amorphous HfO2 with 6.7 F per nm², surface Hf atom (bonded to 5 F and O, and to Cl of the adsorbate; 1.7 Å below the adsorbate-free surface's top heavy atom) beside reacted SiCl4 (split into Cl3Si (on O) and Cl (on Hf)), coverage 0.84 per nm² / PBEsol ΔSCF on r²SCAN+rVV10 geometries (remark: its lab check passed, but had no case like this; one small patch, and a learned potential made the glass; the surface is metastable, as it has a lower form; its calibration, in a metal, may not carry over; other products may be lower; less sure for a transition metal in a compound) / Hf 4f7/2 core ionization energy (relative to the vacuum level of the surface with no adsorbate, calibrated using one experimental peak) 22.62 eV